First-principles data

DFT-LDA predicts that ordered Na₀.₅Li₀.₅TaO₃ (Cmmm) (remark: doubtful: the cell and its end members may not have kept one structure) has a mixing energy relative to NaTaO₃ and LiTaO₃ in the P4/mbm structure of 3.615 meV/atom.